Simulation summary

Ba,Nb-codoped polar orthorhombic ZrO₂ (Pca2₁) with 3.12% Ba and 6.25% Nb on the cation sites, stress-free, one quasi-random Zr29Nb2BaO64 cell, uniform polarization reversal through the tetragonal structure by r2SCAN+rVV10 (remark: this method missed its lab check; real films switch at far lower fields) -> intrinsic coercive field from the path's steepest slope (forward) 10.3 MV/cm, intrinsic coercive field from the path's steepest slope (backward) 9.1 MV/cm
cation–anion codoped Pca2₁ ZrO₂ (La on 6.25% of cation sites, F on 3.12% of anion sites), stress-free, one quasi-random Zr30La2O62F2 cell, uniform polarization reversal through the tetragonal structure by r²SCAN (remark: the same calculation in r2SCAN+rVV10 missed its lab check; real films switch at far lower fields) -> intrinsic coercive field from the path's steepest slope (forward) 7.8 MV/cm, intrinsic coercive field from the path's steepest slope (backward) 6.7 MV/cm
wz-GaN with a cation-site Gd concentration of 33.3%, (0001) film at -2% biaxial strain, one quasi-random Ga32Gd16N48 cell, uniform polarization reversal through the layered hexagonal structure by r²SCAN (remark: the same calculation in r2SCAN+rVV10 missed its lab check; real films switch at far lower fields) -> intrinsic coercive field from the path's steepest slope (forward) 37.0 MV/cm, intrinsic coercive field from the path's steepest slope (backward) 35.6 MV/cm
polar orthorhombic (Pca21) HfO2 with Sr on 6.25% of the cation sites and compensating vacancies on 3.12% of the O sites, (001) film at -2% biaxial strain, one quasi-random Hf30Sr2O62 cell, uniform polarization reversal with oxygen crossing the cation planes, through Pbcm by r2SCAN+rVV10 (remark: this method missed its lab check; real films switch at far lower fields) -> intrinsic coercive field from the path's steepest slope (forward) 20.3 MV/cm, intrinsic coercive field from the path's steepest slope (backward) 20.2 MV/cm
indium-doped HfO₂ in the polar Pca2_1 phase, In on 6.25% of cation sites with compensating V_O on 1.56% of O sites, (111) film at +2% biaxial strain, one quasi-random Hf30In2O63 cell, uniform polarization reversal with oxygen crossing the cation planes, through Pbcm by r²SCAN (remark: the same calculation in r2SCAN+rVV10 missed its lab check; real films switch at far lower fields) -> intrinsic coercive field from the path's steepest slope (forward) 19.2 MV/cm, intrinsic coercive field from the path's steepest slope (backward) 20.2 MV/cm
calcium- and hafnium-codoped wurtzite AlN, with 16.7% and 16.7% of cation sites occupied, respectively, (0001) film at -2% biaxial strain, one quasi-random Al32Ca8Hf8N48 cell, uniform polarization reversal through the layered hexagonal structure by LDA (remark: the same calculation in r2SCAN+rVV10 missed its lab check; real films switch at far lower fields) -> intrinsic coercive field from the path's steepest slope (forward) 36.7 MV/cm, intrinsic coercive field from the path's steepest slope (backward) 36.2 MV/cm
wz-ZnO with a cation-site Ca concentration of 41.7%, stress-free, one quasi-random Zn28Ca20O48 cell, uniform polarization reversal through the layered hexagonal structure by LDA (remark: the same calculation in r2SCAN+rVV10 missed its lab check; real films switch at far lower fields) -> intrinsic coercive field from the path's steepest slope (forward) 4.8 MV/cm, intrinsic coercive field from the path's steepest slope (backward) 8.2 MV/cm
barium-doped HfO₂ in the polar Pca2_1 phase, Ba on 6.25% of cation sites with compensating V_O on 3.12% of O sites, (111) film at 0% biaxial strain, one quasi-random Hf30Ba2O62 cell, uniform polarization reversal with oxygen crossing the cation planes, through Pbcm by GGA-PBEsol (remark: the same calculation in r2SCAN+rVV10 missed its lab check; real films switch at far lower fields) -> intrinsic coercive field from the path's steepest slope (forward) 20.1 MV/cm, intrinsic coercive field from the path's steepest slope (backward) 17.2 MV/cm
Ce-doped polar orthorhombic HfO₂ (Pca2₁) with Ce on 12.5% of cation sites, (001) film at -2% biaxial strain, one quasi-random Hf28Ce4O64 cell, uniform polarization reversal with oxygen crossing the cation planes, through Pbcm by r²SCAN (remark: the same calculation in r2SCAN+rVV10 missed its lab check; real films switch at far lower fields) -> intrinsic coercive field from the path's steepest slope (forward) 18.1 MV/cm, intrinsic coercive field from the path's steepest slope (backward) 17.9 MV/cm
Ca,Ta-codoped polar orthorhombic Hf₀.₅Zr₀.₅O₂ (Pca2₁) with 3.12% Ca and 6.25% Ta on the cation sites, stress-free, one quasi-random Zr15Hf14Ta2CaO64 cell, uniform polarization reversal with oxygen crossing the cation planes, through Pbcm by LDA (remark: the same calculation in r2SCAN+rVV10 missed its lab check; real films switch at far lower fields) -> intrinsic coercive field from the path's steepest slope (forward) 17.2 MV/cm, intrinsic coercive field from the path's steepest slope (backward) 17.4 MV/cm
wurtzite GaN with Zn on 8.33% of the cation sites and Si on 8.33% of the cation sites, (0001) film at 0% biaxial strain, one quasi-random Ga40Zn4Si4N48 cell, uniform polarization reversal through the layered hexagonal structure by r²SCAN (remark: the same calculation in r2SCAN+rVV10 missed its lab check; real films switch at far lower fields) -> intrinsic coercive field from the path's steepest slope (forward) 44.6 MV/cm, intrinsic coercive field from the path's steepest slope (backward) 44.2 MV/cm
magnesium- and tantalum-codoped wurtzite GaN, with 16.7% and 8.33% of cation sites occupied, respectively, stress-free, one quasi-random Ga36Mg8Ta4N48 cell, uniform polarization reversal through the layered hexagonal structure by LDA (remark: the same calculation in r2SCAN+rVV10 missed its lab check; real films switch at far lower fields) -> intrinsic coercive field from the path's steepest slope (forward) 31.3 MV/cm, intrinsic coercive field from the path's steepest slope (backward) 29.6 MV/cm
cation–anion codoped Pca2₁ ZrO₂ (Sc on 6.25% of cation sites, Cl on 3.12% of anion sites), stress-free, one quasi-random Zr30Sc2O62Cl2 cell, uniform polarization reversal through the tetragonal structure by r²SCAN (remark: the same calculation in r2SCAN+rVV10 missed its lab check; real films switch at far lower fields) -> intrinsic coercive field from the path's steepest slope (forward) 10.3 MV/cm, intrinsic coercive field from the path's steepest slope (backward) 8.3 MV/cm
strontium- and silicon-codoped wurtzite AlN, with 12.5% and 12.5% of cation sites occupied, respectively, stress-free, one quasi-random Al36Sr6Si6N48 cell, uniform polarization reversal through the layered hexagonal structure by LDA (remark: the same calculation in r2SCAN+rVV10 missed its lab check; real films switch at far lower fields) -> intrinsic coercive field from the path's steepest slope (forward) 36.6 MV/cm, intrinsic coercive field from the path's steepest slope (backward) 35.2 MV/cm
praseodymium-doped Hf₀.₅Zr₀.₅O₂ in the polar Pca2_1 phase, Pr on 6.25% of cation sites with compensating V_O on 1.56% of O sites, stress-free, one quasi-random Hf15Zr15Pr2O63 cell, uniform polarization reversal with the polar and spacer layers swapping roles by r²SCAN (remark: the same calculation in r2SCAN+rVV10 missed its lab check; the saddle didn't fully converge; another path to the same state is lower; real films switch at far lower fields) -> intrinsic coercive field from the path's steepest slope (forward) 12.4 MV/cm, intrinsic coercive field from the path's steepest slope (backward) 7.9 MV/cm
polar orthorhombic (Pca21) Hf0.5Zr0.5O2 with Lu on 6.25% of the cation sites and compensating vacancies on 1.56% of the O sites, (111) film at +2% biaxial strain, one quasi-random Hf15Zr15Lu2O63 cell, uniform polarization reversal with the polar and spacer layers swapping roles by LDA (remark: the same calculation in r2SCAN+rVV10 missed its lab check; real films switch at far lower fields) -> intrinsic coercive field from the path's steepest slope (forward) 7.5 MV/cm, intrinsic coercive field from the path's steepest slope (backward) 6.5 MV/cm